With HSEsol, we obtain for Ag2CuSnSe4 in I-4 a density of states within about 0.2 eV of the Fermi level of 0.523 states/eV per atom. Calculations on a CoPd4Al5(101) slab in P4/mmm (11.6 Å thick film) with HSE12s yield a density of states within about 0.2 eV of the Fermi level of 0.295 states/eV per atom, a spin polarisation near the Fermi level of 3.69 % and a largest spin moment on one atom of 1.705 μB. With HSE06+D3(BJ), we obtain for a sheet of OsO2Cl2 in I4/mmm (1 layer) (remark: doubtful) a density of states within about 0.2 eV of the Fermi level of 0.351 states/eV per atom, a spin polarisation near the Fermi level of -30.10 % and a largest spin moment on one atom of 0.472 μB. Calculations on a Zr2PtGa2(100) slab in P4/mbm (9.7 Å thick film) with HSE yield a density of states within about 0.2 eV of the Fermi level of 0.451 states/eV per atom. With r²SCAN+SOC, we obtain for a V2Mo13(010) slab in P-1 (12.7 Å thick film) a density of states within about 0.2 eV of the Fermi level of 0.686 states/eV per atom. Calculations on a Mg8Bi(001) slab in I4/mmm (8.9 Å thick film) with GGA-PBEsol (remark: doubtful) yield a density of states within about 0.2 eV of the Fermi level of 0.519 states/eV per atom. With GGA-PBEsol, we obtain for a Ta5Nb4Ru(110) slab in P4/mmm (9.1 Å thick film) a density of states within about 0.2 eV of the Fermi level of 1.169 states/eV per atom. With LDA, we obtain for the (110) surface of Pt3Zn2 in P4/mmm (7.9 Å film) a density of states within about 0.2 eV of the Fermi level of 0.549 states/eV per atom. Calculations on a LaNiRuGe2(100) slab in I-4m2 (10.2 Å thick film) with LDA yield a density of states within about 0.2 eV of the Fermi level of 0.484 states/eV per atom. Calculations on a CoNi5(101) slab in P4/mmm (11.9 Å thick film) with HSE (remark: doubtful: the cells may be in different spin or electronic states, so their differences needn't come from the stated change) yield a density of states within about 0.2 eV of the Fermi level of 0.273 states/eV per atom, a spin polarisation near the Fermi level of -19.08 % and a largest spin moment on one atom of 2.160 μB. With GGA-PBEsol, we obtain for a slab cut parallel to the (010) plane of Y3FeAg (slab thickness of about 8 Å, indexed in the ordered cell, Ag atoms nearest the surface replaced with Cu) a density of states within about 0.2 eV of the Fermi level of 1.027 states/eV per atom, a spin polarisation near the Fermi level of -1.73 % and a largest spin moment on one atom of 0.312 μB. With GGA-PBEsol, we obtain for a Sc2ZrGa2(100) slab in P4/mbm (11.4 Å thick film) a density of states within about 0.2 eV of the Fermi level of 1.191 states/eV per atom. Calculations on an AgCu4(110) slab in P4/mmm (7.6 Å thick film) with GGA-PBEsol yield a density of states within about 0.2 eV of the Fermi level of 0.328 states/eV per atom. With HSEsol, we obtain for a BaMn2Ge2(100) slab in I4/mmm (4.0 Å thick film) a density of states within about 0.2 eV of the Fermi level of 0.299 states/eV per atom, a spin polarisation near the Fermi level of 82.87 % and a largest spin moment on one atom of 4.042 μB. Calculations on the (100) surface of Ag2Sn in I4/mmm (7.3 Å film) with r²SCAN+SOC yield a density of states within about 0.2 eV of the Fermi level of 0.386 states/eV per atom. With GGA-PBEsol, we obtain for a Pd2NiTe6(10-10) slab in P-31m (17.9 Å thick film) a density of states within about 0.2 eV of the Fermi level of 0.487 states/eV per atom.